RPBE//r2SCAN+rVV10 run on disordered RuO2 layer on Ru(0001), with 3.8 OH per nm² (a model of ruthenium's native oxide), carrying the product of O-H* + MoF6 → O-MoF5* + HF, H2 adsorbed, lateral cell area: 1.57 nm² (remark: not checked against measurements; its electronic state is in doubt; one patch of a glass that a learned potential made; the precursor's own reaction is doubtful) finished: molecular ΔE_ads (negative for binding) = 0.16 eV